rhombohedral aluminium trifluoride, C-for-Al substitution (C_Al) by HSE06 → C–F nearest-neighbour bond length for charge -4 1.57 Å, Δr(C) from the lattice site, q = -4 1.84 Å